DFT results

Sc8AlGaN10 (space group R-3m) / r²SCAN (remark: doubtful: it includes the strain energy of another functional's geometry) / ΔH_mix relative to Sc₄GaN₅ (R-3m) and Sc₄AlN₅ (R-3m) 0.808 meV atom⁻¹